Formula	System	Functional	Remark	Energy relative to 0.75 perovskite SrTiO3 + 0.25 perovskite SrZrO3 [meV per formula unit]
perovskite superlattice with SrTiO3 and SrZrO3 layered parallel to the (111) plane	3 and 1 cation planes in turn, stress-free	HSE06 on r²SCAN+rVV10 geometries	not checked against measurements	63.5